At the r2SCAN meta-GGA level, a Li3BaYCd2Sb4(11-20) slab in P3m1, no. 156 shows a surface energy of 0.58 J/m2. According to r2SCAN meta-GGA, HfZr2O in Pnna, no. 52 has a density of 8.80 g/cm³, an energy above competing phases of 18 meV/atom, a cohesive energy of 6.64 eV/atom and a states at Fermi level of 0.43 per eV per atom.